First-principles data

PBEsol on r²SCAN+rVV10 geometries run on (001)-oriented polar orthorhombic HfO₂ (space group Pca2_1) between short-circuited (110)-oriented tungsten electrodes, 8 cation planes thick, bcc W strained to fit the film, abrupt single-domain model, polarization counted from cubic fluorite, with 1 O added for each outermost cation at its top interface (remark: not checked against measurements; such voltages were far off in lab checks, mostly with the wrong sign) finished: built-in bias Vbi (TE minus BE electron barrier, D = 0) = -0.09 V
LDA on r²SCAN+rVV10 geometries run on a shorted capacitor of polar (Pca21) Hf0.5Zr0.5O2 (111) between Ir(111) electrodes, 6 cation planes thick, ordered alloy, fcc Ir strained to fit the film, abrupt single-domain model, polarization counted from cubic fluorite, with 1/2 F added for each outermost cation at its top interface (remark: not checked against measurements; such voltages were far off in lab checks, mostly with the wrong sign) finished: built-in bias Vbi (TE minus BE electron barrier, D = 0) = 0.12 V
TASK on r²SCAN+rVV10 geometries run on wurtzite Al₀.₆₇Sc₀.₃₃N(0001) capacitor with short-circuited Pt(111) electrodes, 8 cation planes thick, ordered alloy with zigzag chains of the rarer cation, fcc Pt strained to fit the film, abrupt single-domain model, with Ti in place of the metal of the electrode's first plane at its top interface (remark: not checked against measurements; an electrode reconstructed; such voltages were far off in lab checks, mostly with the wrong sign) finished: built-in bias Vbi (TE minus BE electron barrier, D = 0) = -1.45 V
LDA on r²SCAN+rVV10 geometries run on shorted FeCAP made of (001)-oriented Pca21 Hf₀.₅Zr₀.₅O₂ and (111)-oriented, titanium-terminated TiN electrodes, 8 cation planes thick, ordered alloy, rock-salt TiN strained to fit the film, abrupt single-domain model, polarization counted from cubic fluorite, with Mo in place of the metal of the electrode's first plane at its top interface (remark: not checked against measurements; such voltages were far off in lab checks, mostly with the wrong sign) finished: built-in bias Vbi (TE minus BE electron barrier, D = 0) = 0.83 V
RPBE on r²SCAN+rVV10 geometries run on (001)-oriented polar orthorhombic Hf₀.₅Zr₀.₅O₂ (space group Pca2_1) between short-circuited (110)-oriented molybdenum electrodes, 8 cation planes thick, ordered alloy, bcc Mo strained to fit the film, single domain, polarization counted from cubic fluorite, with In in place of all the outermost cations and 1/2 O removed for each outermost cation at its top interface (remark: not checked against measurements; an interface reacted; such voltages were far off in lab checks, mostly with the wrong sign) finished: built-in bias Vbi (TE minus BE electron barrier, D = 0) = 1.46 V
RPBE on r²SCAN+rVV10 geometries run on a shorted capacitor of wurtzite Al0.67Sc0.33N (0001) on Mo(110) and under W(110), 8 cation planes thick, ordered alloy with zigzag chains of the rarer cation, bcc Mo and bcc W strained to fit the film, abrupt single-domain model (remark: not checked against measurements; such voltages were far off in lab checks, mostly with the wrong sign) finished: built-in bias Vbi (TE minus BE electron barrier, D = 0) = -0.02 V
LDA on r²SCAN+rVV10 geometries run on (111)-oriented polar orthorhombic HfO₂ (space group Pca2_1) between short-circuited (0001)-oriented ruthenium electrodes, 6 cation planes thick, hcp Ru strained to fit the film, abrupt single-domain model, polarization counted from cubic fluorite, with 1/2 F added for each outermost cation at its top interface (remark: not checked against measurements; such voltages were far off in lab checks, mostly with the wrong sign) finished: built-in bias Vbi (TE minus BE electron barrier, D = 0) = 0.16 V